crystal	space group	system	method	result
C7H11NO4	P21	at 2 GPa	r²SCAN+D3(BJ)	harmonic average of the effective mass of holes over crystal directions 2.626 m₀
MgPt2	Pnma	-	HSE06	E_f -0.8 eV atom⁻¹